Computed values

r2SCAN meta-GGA predicts that MgCa2Se3 [No. 71] has a volume of 24.3 Å³/atom.